Ac<sub>2</sub>S<sub>2</sub>Te (11-20) (P-3m1), 7.3 Å thick film | HISS | calculated min. direct gap: 2.570 eV
Ni<sub>3</sub>PdGeSi (11-20) (P3m1), 5.9 Å thick film | r²SCAN | mean distance to the closest neighbouring atom: 2.344 Å | slab thickness d between the centres of the outermost atoms: 4.380 Å | shortest interatomic distance d<sub>min</sub>: 2.262 Å
rock-salt SrS (110) (Fm-3m), 10.6 Å thick film | vdW-DF | E<sub>vac</sub> − E<sub>CBM</sub>: 1.70 eV
AgZnPS4 (I-4) | PBEsol | relative permittivity ε<sub>r</sub> (electronic contribution, averaged over directions): 6.205 | orientationally averaged refractive index in the long-wavelength limit: 2.491 | optical anisotropy Δn (n<sub>e</sub> − n<sub>o</sub>): 0.036
VTiO<sub>4</sub> (010) (P2<sub>1</sub>/m), 7.3 Å thick film | HSE06 | surface energy: 0.51 J/m2
Pt<sub>2</sub>VSi<sub>3</sub> (P-4m2) | PBEsol+DMFT | largest lasting magnetic moment of any d shell in the paramagnetic regime: 1.122 Bohr magnetons | maximum equal-time d-shell moment: 2.143 Bohr magnetons | quasiparticle mass renormalisation: 1.858
ScMnS2 (P4/mmm) | r2SCAN+rVV10 | V/N: 17.4 Å^3/atom
SnPbSe<sub>2</sub> (100) (P4/nmm), 6.5 Å thick film | PET-MAD-S 1.6 (machine-learned potential) | surface energy: 0.45 J/m2
In4Ga4Te7I (Imma), far pair | PBEsol (remark: doubtful) | defect pairing energy (negative when pairing is favourable): 0.051 eV
WC-type MoC, Co-for-Mo substitution, substitution level 1/18 | HSE06 | ΔE<sub>sub</sub>: 3.58 eV
eta-Sn<sub>4</sub>Au (010) (Ccce), 11.7 Å thick film | r2SCAN+D3(BJ)+SOC (remark: doubtful) | DOS within ~0.2 eV of E<sub>F</sub>: 0.441 states/eV per atom
AlPdMg<sub>4</sub>, thin film exposing the (100) face, about 10 Å thick, with silver in place of the outermost magnesium | rev-vdW-DF2 (remark: doubtful) | DOS within ~0.2 eV of E<sub>F</sub>: 0.387 states/eV per atom